Within r2SCAN, CuAu4Sn [C2/m, #12] (remark: doubtful: the cell and its end members may not have kept one structure) is found to have an alloy formation enthalpy from the C2/m parent compounds Cu5Sn and Au5Sn of -25.28 meV atom⁻¹.